Computed values

Formula & Symmetry & Case & Method & Remark & Result \\
\hline
Ag2CdSiS4 & Pmn21 & - & r2SCAN & - & percent change of axes for 1 percent of volume (a) 0.44; percent change of axes for 1 percent of volume (b) 0.31; percent change of axes for 1 percent of volume (c) 0.25 \\
monoclinic CrWO$_3$ & #14 & - & r²SCAN+U & - & isochoric specific heat at 298 K 0.335 J/(g K) \\
orthorhombic Zr$_3$ZnN & #63 & - & r2SCAN & - & percent change of axes for 1 percent of volume (a) 0.28; percent change of axes for 1 percent of volume (b) 0.40; percent change of axes for 1 percent of volume (c) 0.32 \\
rhombohedral Mn(H$_2$PO$_2$)$_2$ & #148 & - & r2SCAN & - & highest phonon frequency 2441 cm-1; mean phonon frequency 769 cm-1; Debye temperature of the mean phonon frequency 1476 K; widest phonon gap 1151 cm-1; zero point energy 143.1 meV/atom; isochoric specific heat at 298 K 0.793 J/(g K) \\
Ga3AlN4 & Pm & - & r2SCAN & - & Frohlich mass (hole) 1.7 m_e; Frohlich mass (electron) 0.23 m_e \\
monoclinic copper(II) uranate (CuUO$_4$) & #14 & - & r2SCAN & - & rms displacement at 298 K (Cu, a) 0.070 Å; rms displacement at 298 K (Cu, b) 0.081 Å; rms displacement at 298 K (Cu, c) 0.101 Å; rms displacement at 298 K (U, a) 0.062 Å; rms displacement at 298 K (U, b) 0.062 Å; rms displacement at 298 K (U, c) 0.065 Å \\
orthorhombic CsBeCrSe$_3$ & #63 & - & r²SCAN+rVV10 & - & highest phonon frequency 535 cm-1; highest longitudinal phonon frequency at gamma 535 cm-1; mean phonon frequency 191 cm-1; Debye temperature of the mean phonon frequency 366 K; widest phonon gap 92 cm-1; zero point energy 35.4 meV/atom \\
orthorhombic Bi$_3$InSe$_6$ & #36 & - & r²SCAN+rVV10 and r²SCAN & signs depend on the cell's orientation & piezoelectric stress coefficient (e15) -2.33 C/m²; piezoelectric stress coefficient (e24) 1.21 C/m²; piezoelectric stress coefficient (e31) -1.06 C/m²; piezoelectric stress coefficient (e32) -0.68 C/m²; piezoelectric stress coefficient (e33) 1.76 C/m² \\
orthorhombic diantimony triselenide (Sb$_2$Se$_3$) & #43 & free carriers (electrons) & HSE06+SOC & - & Seebeck coefficient at 600 K (doping 1e+18 per cm³) -338 μV/K; Seebeck coefficient at 600 K (doping 1e+19 per cm³) -264 μV/K; Seebeck coefficient at 600 K (doping 1e+20 per cm³) -150 μV/K; Seebeck coefficient at 600 K (doping 1e+21 per cm³) -63 μV/K \\
Bi2Te3 & Fmm2 & - & r²SCAN+SOC & The undoped crystal's own electrons and holes change the coefficient by 10 μV/K or more up to 10¹⁹ per cm³ at 300 K, up to 10²⁰ at 600 K and up to 10²⁰ at 900 K, and the second set's often at heavier doping and lower temperature too. Those values, of which some even have their sign reversed, hang on the gap, and on giving electrons and holes the same relaxation time. r2SCAN usually makes a gap too narrow. HSE06 gives these bands a gap of 0.18 eV & undoped conductivity over relaxation time (c, 300 K) 0.23 ×10¹⁸ per Ω m s; undoped conductivity over relaxation time (c, 600 K) 2.4 ×10¹⁸ per Ω m s; undoped conductivity over relaxation time (c, 900 K) 6.1 ×10¹⁸ per Ω m s \\
trigonal Mg$_2$Al$_2$Te$_2$Se$_3$ & #164 & temp. 600 K & r²SCAN+rVV10 & - & cubic forces at classical thermal displacements percent of harmonic 28; four phonon percent of heat carrying phonons scattering 17; tunnelling percent of conductivity 11 \\
monoclinic KYSiS$_4$ & #4 & - & r2SCAN & - & strongest Raman line 408 cm-1; strongest Raman line percent of area 37; strongest Raman line efficiency 310 ×10⁻⁹ per cm per sr; total Raman efficiency 840 ×10⁻⁹ per cm per sr; mean electronic permittivity 4.24 \\
trigonal ZrGe$_2$O$_6$ & #162 & temp. 600 K & r2SCAN & - & frequency below which heat is carried in 100 nm grains (50%) 121 cm-1; frequency below which heat is carried in 100 nm grains (90%) 384 cm-1 \\
cubic NiSi$_{64}$ & #215 & free holes & r²SCAN+SOC & The undoped crystal's own electrons and holes change the coefficient by 10 μV/K or more up to 10¹⁸ per cm³ at 600 K and up to 10¹⁹ at 900 K, and the second set's often at heavier doping and lower temperature too. Those values, of which some even have their sign reversed, hang on the gap, and on giving electrons and holes the same relaxation time. HSE06 gives these bands a gap of 0.98 eV & Seebeck coefficient at 600 K (doping 1e+18 per cm³) 463 μV/K; Seebeck coefficient at 600 K (doping 1e+19 per cm³) 440 μV/K; Seebeck coefficient at 600 K (doping 1e+20 per cm³) 244 μV/K; Seebeck coefficient at 600 K (doping 1e+21 per cm³) 48 μV/K \\
Eu2HoTaO6 & P21/c & at 300 K & r2SCAN & - & frequency below which heat is carried (50%) 50 cm-1; frequency below which heat is carried (90%) 144 cm-1 \\
Ag2HgSnS4 & Pmn21 & - & r²SCAN+rVV10 and r²SCAN & - & elastic constant (C11) 73.6 GPa; elastic constant (C12) 49.0 GPa; elastic constant (C13) 44.6 GPa; elastic constant (C22) 75.1 GPa; elastic constant (C23) 52.1 GPa; elastic constant (C33) 95.3 GPa \\
cubic ordered ZnTe$_{0.25}$Se$_{0.75}$ & #215 & - & r²SCAN and r²SCAN+rVV10 & - & static dielectric constant 9.7 \\
orthorhombic Al$_2$Se$_2$S & #44 & - & r²SCAN+rVV10 and r²SCAN & - & mean longitudinal polar phonon 43 meV \\
MgSn(PO4)2 & C2/m & at 300 K & r2SCAN & - & frequency below which heat is carried (50%) 81 cm-1; frequency below which heat is carried (90%) 228 cm-1 \\
monoclinic Ag$_2$HgGeSe$_2$S$_2$ & #5 & - & r²SCAN+rVV10 and r²SCAN & - & strongest infrared line 376 cm-1; strongest infrared line's intensity 423 km/mol; total infrared intensity 1805 km/mol; highest polar longitudinal frequency 394 cm-1 \\
rhombohedral terbium aluminium borate (TbAl$_3$(BO$_3$)$_4$) & #155 & - & r2SCAN & 4f levels left out & theoretical band gap 6.20 eV \\
orthorhombic CdSnAsP & #24 & - & r²SCAN+rVV10 & - & highest phonon frequency 336 cm-1; highest longitudinal phonon frequency at gamma 336 cm-1; mean phonon frequency 171 cm-1; Debye temperature of the mean phonon frequency 329 K; widest phonon gap 20 cm-1; zero point energy 31.9 meV/atom \\
tetragonal BaIr$_2$B$_2$ & #139 & - & r2SCAN & - & resistivity rise at 300 K 0.42 % per K; resistivity at 77 K 3.3 μΩ cm; resistivity of 8nm wire along best of three axes at 300 K 43 μΩ cm; current weighted mean free path at 300 K 11 nm; Drude lifetime at 300 K 17 fs; electronic thermal conductivity by Wiedemann Franz at 300 K 26 W/(m K) \\
monoclinic CuAuF$_6$ & #14 & temp. 300 K & r2SCAN & - & lattice thermal conductivity (a) 4.5 W/(m K); lattice thermal conductivity (b) 5.1 W/(m K); lattice thermal conductivity (c) 4.6 W/(m K) \\
tetragonal GaBF$_4$ & #121 & - & r2SCAN & has imaginary modes; without LO-TO splitting & highest zone-center phonon frequency 1025 cm-1 \\
beta-sodium acid sulfate & - & - & r2SCAN & - & mean phonon frequency (Na) 171 cm-1; mean phonon frequency (H) 1661 cm-1; mean phonon frequency (S) 677 cm-1; mean phonon frequency (O) 504 cm-1 \\
Na2PtH4 & I4/mmm & at 300 K & r2SCAN & - & cubic forces at classical thermal displacements percent of harmonic 23; four phonon percent of heat carrying phonons scattering 13; tunnelling percent of conductivity 7 \\
xenotime yttrium(III) phosphate & #141 & free holes & HSE06+SOC & - & Seebeck coefficient at 600 K (doping 1e+18 per cm³) 799 μV/K; Seebeck coefficient at 600 K (doping 1e+19 per cm³) 601 μV/K; Seebeck coefficient at 600 K (doping 1e+20 per cm³) 405 μV/K; Seebeck coefficient at 600 K (doping 1e+21 per cm³) 227 μV/K \\
rhombohedral In$_6$WO$_{12}$ & #148 & free carriers (electrons) & r²SCAN+SOC & - & highest power factor over relaxation time (300 K) 2.1 ×10¹⁰ W/(m K² s); highest power factor over relaxation time (600 K) 5.8 ×10¹⁰ W/(m K² s); highest power factor over relaxation time (900 K) 9.6 ×10¹⁰ W/(m K² s) \\
rhombohedral Ba$_9$Y$_2$Si$_6$O$_{24}$ & #148 & - & r2SCAN & - & electron Frohlich coupling 3.74; electron polaron binding 155 meV; electron polaron mass 1.2 m_e; hole Frohlich coupling 19.2; mean longitudinal polar phonon 39 meV \\
monoclinic Ca$_2$GaGeP & #11 & free carriers (electrons) & HSE06+SOC & - & Seebeck coefficient at 300 K (doping 1e+18 per cm³) -549 μV/K; Seebeck coefficient at 300 K (doping 1e+19 per cm³) -354 μV/K; Seebeck coefficient at 300 K (doping 1e+20 per cm³) -170 μV/K; Seebeck coefficient at 300 K (doping 1e+21 per cm³) -47 μV/K \\
β1-trinickel silicide & - & - & r2SCAN & without LO-TO splitting & highest zone-center phonon frequency 338 cm-1 \\